Compound & Space group & System & Theory & Remark & Result \\
\hline
wurtzite GaN & P6$_3$mc & pair made of a Ca substitutional on Ga and a Mn substitutional on Ga, charge +1, spin 1, about Cs symmetry, nucleus: Mn with 4 N at 1.73 to 1.83 Å, part of the defect and with the most spin & HSE06 hybrid DFT & transition-metal guests' couplings missed their lab check; the orbital term is left out, and may be large & smallest-magnitude principal value of the ⁵⁵Mn hyperfine tensor -41.2 MHz; intermediate-magnitude principal value of the ⁵⁵Mn hyperfine tensor -71.4 MHz; ⁵⁵Mn principal hyperfine coupling constant (largest in magnitude) -101 MHz; core-polarization (CP) term of the ⁵⁵Mn isotropic HFCC -264 MHz \\
subsurface interstitial N under the Co/Si-terminated CoSi(100) surface & - & the most weakly bound atom of an adsorbed layer of 5.1 N atoms/nm² (4 per cell), with the others left on the surface, most stable site 2.15 to 4.3 Å deep & r2SCAN+rVV10 on rescaled rev-vdW-DF2 geometries & the same calculation in rev-vdW-DF2 missed its lab check on pure metals; the slab may have a lower magnetic state; reference state: metastable, as a structure with two adatoms bonded lies lower & ΔE relative to on-surface N 2.23 eV \\
V_O–F pair near the SiO$_2$/GaN heterointerface on the polar faces & - & 1.2 Å deep in a-SiO$_2$ on Ga-face GaN (0001), interface 1 & HSE06 hybrid DFT & one site in one model & net spin magnetic moment in charge state 0 1 Bohr magnetons; F–Si bond length, the shortest bond of the F atom, in charge state 0 1.670 Å; atomic charge of F in the intrinsic atomic orbital basis, charge state 0 -0.49 e; peak single-atom spin from Hirshfeld population analysis, on Ga, in the 0 charge state 0.51 Bohr magnetons \\
CH$_3$CH(CH$_3$)OH(ads) → CH$_3$C(CH$_3$)OH(ads) + H(ads) on Ru(0001) with 1.3 nm⁻² of preadsorbed 2,4-dimethylpentadienyl & - & 1.59 nm² cell, dmpd: 2,4-dimethylpentadienyl & optB88-vdW//rev-vdW-DF2 & the same calculation in rev-vdW-DF2 missed its lab check on clean surfaces' barriers & E$_a$ from the adsorbed reactant 0.94 eV \\
non-crystalline In–Ga–Zn oxide with [In]:[Ga]:[Zn] = 2:1:1 & - & Ga atom (neighbours O at 1.80, 1.90 and 1.98 Å; nearest metal In at 2.99 Å; 1.69 Å from the defect) with the most spin in its sphere at an O vacancy with one H 3.4 Å away (charge 0; as H on metal; the missing O was bonded to 3 In and 1 Zn; the metals nearest to the vacant site are Ga at 1.7 Å, In at 1.8 Å, In at 2.3 Å, Zn at 2.9 Å and In at 3.6 Å) & HSE06 on r2SCAN geometries & not checked against measurements; a learned potential made the glass; this method's Ga and In couplings were 30 to 70% too small in two measured radicals; the isotropic part lacks core polarization; this form is never the stable one in HSE06 & isotropic component of the ⁶⁹Ga hyperfine coupling tensor 2378 MHz; ⁶⁹Ga hyperfine tensor principal component with the smallest absolute value 2308 MHz; intermediate-magnitude principal value of the ⁶⁹Ga hyperfine tensor 2311 MHz; principal ⁶⁹Ga HFCC (largest in magnitude) 2515 MHz \\
hydroxylated m-HfO$_2$($\bar{1}$11) with 2.3 terminal and 2.3 bridging OH groups per nm² & - & band of the antisymmetric C-H stretch of CH3 bonded to Al (2 modes per cell) at the reacting site after the step O-H* + AlMe3 → O-AlMe2* + CH4, cell area 1.3 nm² & DFT (PBEsol) & such values missed their lab check in r2SCAN+rVV10; the product may have lower forms & intensity-weighted mean harmonic frequency 3018 cm-1 \\
amorphous phase of ZrSiO$_4$ & - & reaction Si-O + NH3 → Si-NH2 + H-O of one molecule with one Si-O bond, avg. over 3 typical bond sites & PBE0-D3(BJ) on r2SCAN+rVV10 geometries & the same calculation in r2SCAN+rVV10 missed its lab check on reaction energies; a learned potential made the glass; the search is unsure in glasses with a metal & energy of reaction from the separated gas molecule and glass, negative when energetically favored 0.94 eV \\
cleavage of SiH$_3$CH$_3$* into SiH$_2$CH$_3$* + H* on a tetragonal MoSi$_2$(112) slab terminated by Si and pre-covered by 1.8 C$_6$H$_6$ per nm² & - & surface cell area 1.65 nm² & rev-vdW-DF2 & this method missed its lab check on clean surfaces' barriers; the clean surface's cell may differ in width & change in transition-state energy from the clean surface, with both energies relative to the gas 0.09 eV \\
ZnTe & F$\bar{4}$3m & Rh substitutional on Zn & r2SCAN+rVV10 & this charge state isn't settled & distance between Rh and its nearest neighbor Te in the +1 charge state 2.61 Å; Rh dopant offset from the lattice site at q = +1 0.06 Å \\
non-crystalline In–Ga–Zn oxide with [In]:[Ga]:[Zn] = 1:3:6 & - & O atom (bonded to 4 Zn; 3.43 Å from the defect) at an O vacancy with one H 2.9 Å away (charge -1; as H on metal; the missing O was bonded to 1 Ga and 3 Zn; the metals nearest to the vacant site are Zn at 1.7 Å, Ga at 1.7 Å, Zn at 1.7 Å, Zn at 2.6 Å and Zn at 2.9 Å) & r2SCAN meta-GGA & such values missed their lab check; a learned potential made the glass; metals trap two of the electrons, and in HSE06 such forms are almost never as stable as charge +1; the sign means little, as η is near 1 & ¹⁷O quadrupolar coupling constant C_Q 1.20 MHz; asymmetry parameter of the nuclear quadrupole interaction 0.93 \\
NH$_3$(ad) → NH$_2$(ad) + H(ad) on Mo(110) with toluene precoverage 1.1 nm⁻² & - & surface cell area 1.75 nm² & RPBE//rev-vdW-DF2 & the clean surface's cell may differ in width & change in transition-state energy from the clean surface, with both energies relative to the gas 0.10 eV \\
CdS & P6$_3$mc & B4 structure, fully relaxed (pure) shear in the (10$\bar{1}$0)[$\bar{1}$2$\bar{1}$0] system & r2SCAN meta-GGA & - & relative change in shear-plane spacing at 1.4% shear strain 0.0 %; relative change in shear-plane spacing at 3.5% shear strain 0.1 %; relative change in shear-plane spacing at 7% shear strain 0.3 %; relative change in shear-plane spacing at 10.5% shear strain 0.8 %; relative change in shear-plane spacing at 14% shear strain 1.2 %; relative change in shear-plane spacing at 17.5% shear strain 1.8 % \\
Al$_7$GaN$_8$ & Cm & Au substitutional on Ga, atomically ordered alloy, growth limit most favourable to defect formation, gold and gallium chemical potentials of -0.17 and -0.27 eV, respectively, measured from the elements & r2SCAN with HSE06 band edges & not checked against measurements & formation energy at the VBM for charge state +2 5.02 eV; formation energy at the VBM for charge state +1 5.24 eV; formation energy at the VBM for charge state 0 6.63 eV; formation energy at the VBM for charge state -1 8.87 eV; formation energy at the VBM for charge state -2 11.70 eV; defect formation energy at mid-gap 6.26 eV \\
alpha-quartz SiO$_2$ & P3$_2$21 & pair made of a C substitutional on Si and a Ge substitutional on Si, total magnetic moment 1 μB for q = -1 and 0 μB for q = -2 & HSE06 hybrid DFT & one charge is never the lowest (negative U); the same atoms are lower as another defect; such energies were too low in their lab check & E$_{abs}$ for electron photoemission to the conduction band from q = -2 (vertical) 3.30 eV; vertical photoluminescence energy for hole capture at charge -2 4.52 eV \\
ZnMgO$_2$ & Pmc2$_1$ & Ir substitutional on Mg, chemically ordered alloy & r2SCAN meta-GGA & the spin is unsure & number of singly occupied orbitals in the +3 charge state 0.0; number of singly occupied orbitals in the +2 charge state 1; number of singly occupied orbitals in the +1 charge state 2; number of singly occupied orbitals in the 0 charge state 3; Ir local moment for q = +2 (PAW sphere) 0.61 Bohr magnetons; Ir local moment for q = +1 (PAW sphere) 1.33 Bohr magnetons \\
sapphire (Al$_2$O$_3$) & - & Pb substitutional on Al, total magnetic moment 0 μB for q = +1 and 1 μB for q = 0 & HISS & - & ΔQ in the one-dimensional configuration coordinate diagram (+1/0) 2.91 amu^½ Å; max. atomic displacement, +1/0 0.17 Å \\
perovskite-type PbTiO$_3$ & - & P4mm structure at its equilibrium lattice parameters & r2SCAN+rVV10 & not checked against measurements & shortest pseudocubic lattice constant 3.875 Å; middle pseudocubic lattice constant 3.875 Å; longest pseudocubic lattice constant 4.217 Å; unit-cell volume per formula unit (V/Z) 63.33 Å³; maximum atomic offset with respect to the ideal structure 0.51 Å \\
amorphous ternary oxide containing indium and gallium in a mole ratio of 1 to 2 & - & O atom (bonded to 2 In and 2 Ga; 2.30 Å from the defect) at an O vacancy holding one H (charge +1; as H on metal; the missing O was bonded to 1 In and 3 Ga; nearest metals Ga at 1.9 Å, Ga at 1.9 Å, Ga at 2.2 Å, In at 2.3 Å and Ga at 3.4 Å) & HSE06 on r2SCAN geometries & such values missed their lab check; a learned potential made the glass & ¹⁷O quadrupolar coupling constant C_Q -2.67 MHz \\
InGaZnO$_4$ in a low-density amorphous state at 5.24 g/cm³ & - & 11 non-hydroxyl O atoms (those within 4 Å of the defect) at interstitial H (charge +1; as a hydroxyl; nearest metals Ga at 2.4 Å, In at 2.6 Å, Zn at 2.7 Å, Ga at 2.9 Å and Zn at 3.4 Å) & r2SCAN meta-GGA & not checked against measurements; a learned potential made the glass; without the cell's charged background, about 0.2 eV higher per unit of positive charge & mean O 1s ΔBE (initial state, same atoms, defective minus defect-free) 0.16 eV \\
a single Au adatom on Cu(110) & - & - & transition-state theory on RPBE with r2SCAN+rVV10's prefactor & the same calculation in r2SCAN+rVV10 missed its lab check on barriers; the prefactor is assumed, and may be tenfold off & k$_{ex}$ per path, adatom ↔ surface atom (T = 25 °C) 3.4e+06 s⁻¹; k$_{ex}$ per path, adatom ↔ surface atom (T = 100 °C) 4.6e+07 s⁻¹; k$_{ex}$ per path, adatom ↔ surface atom (T = 250 °C) 9e+08 s⁻¹; k$_{ex}$ per path, adatom ↔ surface atom (T = 400 °C) 4.7e+09 s⁻¹ \\
the gas-phase dissociative ionization e⁻ + Zr(OMe)4(PH3) → Zr(OMe)3(PH3)⁺ + OCH3 + 2 e⁻ & - & - & PBE0-D3(BJ)//ωB97X-D3(BJ) & not checked against measurements & reaction threshold energy from thermochemistry at 0 K 9.14 eV \\
Ag & Fm$\bar{3}$m & substitutional Bi atom & r2SCAN meta-GGA & - & QTAIM atomic charge q(Bi) 0.19 e; local magnetic moment on Bi 0 Bohr magnetons; defect relaxation volume 12.4 Å³; shortest Bi-Ag interatomic distance 2.99 Å \\
TiN & Fm$\bar{3}$m & Ir substitutional on Ti, chemical-potential range limited by precipitation of the pure elements or by vacancies forming spontaneously, without other compounds as competing phases & r2SCAN meta-GGA & not checked against measurements & solution energy of Ir under Ti-rich conditions, relative to bulk Ir 5.79 eV; solution energy of Ir under N-rich conditions, relative to bulk Ir 3.58 eV \\
AlN(10-10), with one NH2 on each top Al and one H on each top N & - & C atom (in C2H8AlN2; bonded to 2 H, C and Al) of the adsorbed product of the step N-AlEt2* + N2H4 → N-AlEt(NHNH2)* + C2H6 (earlier: AlEt3 monomer binds at N-H and loses Et as C2H6), coverage 1.08 per nm² & HSE06 ΔSCF on r2SCAN+rVV10 geometries & not checked against measurements; the product may have lower forms & C 1s BE shift from C bound to 2 H, C and Al in gas-phase TEAl -1.52 eV \\
InP & F$\bar{4}$3m & Se_P at the P core of the 90° Shockley partial dislocation, Burgers vector 1/6⟨112⟩, line along ⟨110⟩, glide plane (111), core structure: glide set, with the double-period reconstruction, one defect per 16.7 Å of line & HSE06 on r2SCAN geometries & not checked against measurements & most stable charge state at the dislocation core with the Fermi level at mid-gap 1 e; stable q (bulk site, E$_F$ − E$_V$ = E$_g$/2) 1 e \\
(V_O + H) near the interface of GaN(0001) with overlying Al$_2$O$_3$ & - & 4.8 Å deep in a-Al$_2$O$_3$ on Ga-face GaN (0001), interface 1 & r2SCAN meta-GGA & one site in one model; shallow levels aren't counted; the passivant doesn't stay bonded at the defect; includes a wider rearrangement of the stack & equilibrium charge state with E$_F$ = E$_{VBM}$ of GaN 3 e; q(E$_F$ = E$_{CBM}$), GaN 1 e \\
product adduct in the gas-phase ligand-exchange reaction of RhCl3 with In(CH3)3 to give Rh(CH3)Cl2 and In(CH3)2Cl & - & singlet & PW6B95-D3(BJ)//ωB97X-D3(BJ) & not checked against measurements; a ground state's spin is unsure & relative enthalpy at 298 K (vs. separated reactants) -308.4 kJ/mol \\
SiCl$_2$F$_2$ on the Si-terminated ZrSi$_2$(021) surface (axes c < a < b) & - & - & rev-vdW-DF2 & this method missed its lab check & adsorption energy (negative values indicate binding) -0.30 eV; formation energy relative to HF(g), SiH$_4$(g), HCl(g) and H$_2$(g) -4.43 eV \\
zinc-blende CdTe & - & Sn substitutional on Cd, under the most favourable growth conditions for the dopant, Δμ_Sn = 0 eV and Δμ_Cd = -0.47 eV relative to the elemental phases & r2SCAN+rVV10 with HSE06 band edges & not checked against measurements & formation energy at the VBM for charge state +2 -0.45 eV; formation energy at the VBM for charge state +1 0.13 eV; formation energy at the VBM for charge state 0 1.11 eV; defect formation energy at mid-gap 0.91 eV \\
H$_3$PO$_4$-facilitated reaction of water with SiH(SiH$_3$)F-SiH$_3$ (a silicon cluster model) that breaks the Si–Si bond in aqueous solution & - & associative pathway, 3 additional explicit waters, etchant concentration 1 mol/L & ωB97M-V/C-PCM//B3LYP-D4 & this method missed its lab check; the change with temperature is unreliable & log₁₀(k$_{TST}$/s⁻¹) per bond (80 °C, [etchant] = 1 M) -6.2; log₁₀(k$_{TST}$/s⁻¹) per bond (160 °C, [etchant] = 1 M) -4.5 \\
non-crystalline In–Ga–Zn oxide with [In]:[Ga]:[Zn] = 3:2:1 & - & Ga atom (bonded to 5 O; 3.24 Å from the defect) at interstitial H (charge +1; as a hydroxyl; nearest metals Ga at 2.4 Å, Ga at 2.6 Å, Ga at 2.6 Å, In at 2.6 Å and In at 2.9 Å) & LAK on r2SCAN geometries & such values missed their lab check; a learned potential made the glass & nuclear quadrupole coupling constant C_Q of ⁷¹Ga -26.0 MHz \\
reaction Ti(C6H6)2* → Ti(cyclo[CCHCHCHCHCH])(C6H6)* + H* on Si-terminated C54-TiSi2(111) precovered with 1.7 C6H6 per nm² & - & surface cell area 1.82 nm² & harmonic transition-state theory on optB88-vdW//rev-vdW-DF2 & the same calculation in rev-vdW-DF2 missed its lab check on clean surfaces' barriers; the barrier may be too low, as DFT didn't follow the whole path; any barrier to entering the layer is left out; may be too fast, as any rise to the separated fragments isn't counted & log10 γ (reaction probability per gas-phase collision with the surface, no blocking by the layer, 300 °C) 0.0 \\